DFT results

Within r2SCAN+rVV10, O2 on unpassivated, bare Ti(0001) (coverage 0.84 per nm², reacted: split into 2 × O (on Ti), 1 O-O bond opened) (remark: the slab's magnetism is unchecked; the slab's magnetism is probably much exaggerated) is found to have a work function change on adsorption of 0.08 eV and a magnitude of the adsorbate's Hirshfeld spin moment of 0.02 μB.